Simulation summary

According to HSE12s, AlC2STi4 (P-6m2, no. 187) has a bulk modulus of 175 GPa. At the PET-OMat-S (machine-learned potential) level, Ga2P2Sr (R-3m, no. 166) shows a bulk modulus of 61 GPa. According to PBEsol, CuPdRhSc (Pmmm, no. 47) has a bulk modulus of 169 GPa. At the Stillinger-Weber (force field) level, Cd4Zn2SSe5 (P3m1) shows a bulk modulus of 61 GPa. At the HSE06 level, CuPPd (F-43m, no. 216) shows a bulk modulus of 143 GPa. At the PET-OMAD-S (machine-learned potential) level, Al3IrMo3Ru (P3m1, no. 156) shows a bulk modulus of 203 GPa. According to PBEsol+D3, AlBInP3 (Cm, no. 8) has a bulk modulus of 96 GPa. At the PET-OMAD-S (machine-learned potential) level, CaHfN2 (R-3m, no. 166) shows a bulk modulus of 169 GPa. According to GAM, C4Hf3W (Pm-3m, no. 221) has a bulk modulus of 263 GPa. According to EAM (force field), Ni3W (Pm-3n, no. 223) has a bulk modulus of 187 GPa. According to rVV10, PtS3SeV (P3m1, no. 156) has a bulk modulus of 45 GPa. According to PBEsol, NaGaSe2O8 (C2/m) has a bulk modulus of 38 GPa. According to PET-OMAD-S (machine-learned potential), HfRuN2 (Pmma) has a bulk modulus of 278 GPa. According to AFQMC, MgTe (Fm-3m) has a bulk modulus of 53 GPa. At the PBEsol level, Cu3MgNi2 (P6/mmm, no. 191) shows a bulk modulus of 139 GPa. According to PBEsol, TlNbO4 (Pnc2) has a bulk modulus of 134 GPa. According to MACE-MPA-0 (machine-learned potential), AuNaSe2Sr (P2/c, no. 13) has a bulk modulus of 31 GPa. According to PET-MAD-S 1.6 (machine-learned potential), Al5N4Sb (R3m, no. 160) (remark: doubtful: the cell is unstable against strain in DFT) has a bulk modulus of 109 GPa. At the PBEsol level, Hf2Ta3VC6 (P-3m1) shows a bulk modulus of 305 GPa. At the HSE06 level, AgSn3Sr2 (Cm, no. 8) shows a bulk modulus of 40 GPa. At the PBEsol level, Cd2MgSTe3Zn (Amm2, no. 38) shows a bulk modulus of 44 GPa. At the PBEsol level, BaBi2Ca2 (P-3m1, no. 164) shows a bulk modulus of 29 GPa. According to optB88-vdW, AgSe2Zr (P-3m1, no. 164) has a bulk modulus of 72 GPa. At the PBEsol level, Mn2P (dimanganese phosphide) (I4/mcm, no. 140) shows a bulk modulus of 267 GPa.